First-principles data

Formula  System  Theory  Remark  Result
Si(111) with a full layer of H, one on each top Si atom  etch step (*Si)SiBr3 + Br(g) → *Si• + SiBr4(g) (Br• breaking the last Si-Si back bond), 1.15 nm² cell  r²SCAN+rVV10  not checked against measurements; without the halogen atom's spin-orbit coupling  pre-reaction adsorption energy, negative for a bound state -0.35 eV; reaction energy from the separated reactants to the separated products -0.95 eV
(10-14) MgCl₂  ligand transfer Cl* + Sn(acac)2 → acac* + SnCl(acac), which hands acac to a top Mg atom (originally bonded to 5 Cl), 1.56 nm² cell  r²SCAN+rVV10  not checked against measurements  pre-reaction adsorption energy, negative for a bound state -1.70 eV; reaction energy from the separated reactants to the separated products -0.60 eV; final-state energy before desorption, relative to the separated reactants -1.09 eV; desorption energy (E_des) of the gas-phase product 0.49 eV
amorphous SiO₂ with a surface OH density of 4.1 nm⁻²  etch step (*O)3SiF + CF2(g) → (*O)2SiF-CF2-*O (CF2 inserting into the Si-O back bond), at a site with one Si that starts bonded to F at 1.56, O at 1.61, O at 1.62 and O at 1.63 Å, whose 1.61 Å bond breaks, 1.45 nm² cell  RPBE//r²SCAN+rVV10  not checked against measurements; one patch of a glass that a learned potential made; one site of one small amorphous model; the surface is metastable, as it has a lower form  pre-reaction adsorption energy (negative = favorable) 0.01 eV; product energy minus the sum of the isolated reactant energies -0.17 eV; ΔEr for the best of the sites examined (separated reactants to product) -1.25 eV
β-Si₃N₄(0001) with 6.0 × 10¹⁴ OH/cm² and 6.0 × 10¹⁴ NH/cm²  etch step (*N)2(*NH)Si(OH) + HCl(g) → (*N)2SiCl(OH)···*NH2 (HCl adding across the Si-N back bond (to *NH)), 1.50 nm² cell  HSE06-D3(BJ)//r²SCAN+rVV10 with a ωB97M-V cluster correction  not checked against measurements; the surface is metastable, as it has a lower form  pre-reaction adsorption energy (negative = favorable) -0.31 eV
bare Ge(001)-2×1 surface  reaction Ge2H6(g) → Ge2H5* + H* (dissociative adsorption) at the two atoms of one dimer (bare Ge and bare Ge), 2.56 nm² cell  RPBE//r²SCAN+rVV10  not checked against measurements  adsorption energy prior to reaction, negative for binding 0.20 eV; reaction energy with the separated reactants as the zero of energy, to the product -0.89 eV
otherwise H-covered Si(110)  reaction Si2H6(g) → SiH3* + SiH3* (dissociative adsorption; SiH3 goes to the Ge atom and SiH3 to the Si atom) at two bonded surface atoms (bare Si and bare Ge), 1.25 nm² cell  r²SCAN+rVV10  not checked against measurements  adsorption energy prior to reaction, negative for binding -0.47 eV; reaction energy with the separated reactants as the zero of energy, to the product -2.27 eV
H-covered 4H-SiC(000-1) with one adatom bound to each topmost C  etch step (*Si)3CH + H2O(g) → (*Si)3C(OH) + H2(g) (H2O replacing H), 0.98 nm² cell  RPBE//r²SCAN+rVV10  not checked against measurements; on the hexagonally stacked one of this polytype's two terraces  pre-reaction adsorption energy (negative = favorable) 0.05 eV; reaction energy from separated reactants to separated products 1.58 eV; adsorbed product complex energy with respect to the isolated reactants 1.58 eV; desorption energy of the gas-phase product 0.00 eV
uncovered monoclinic HfO₂ (001)  etch step CH3Cl(g) → CH3 (on 1 O) + Cl (on 2 Hf) (CH3Cl breaking its C-Cl bond), 1.06 nm² cell  HSE06-D3(BJ)//r²SCAN+rVV10  not checked against measurements; the surface is metastable, as it has a lower form  pre-reaction adsorption energy, negative for a bound state -0.90 eV; reaction energy with the separated reactants as the zero of energy -2.15 eV